According to B2GP-PLYP-D3(BJ)//ωB97X-D3(BJ), the electron-induced loss of a singly charged hydrogen cation from gas-phase SiHFClI leaving neutral SiFClI and 2 free electrons (remark: not checked against measurements) has a thermochemical threshold energy at 0 K of 17.34 eV.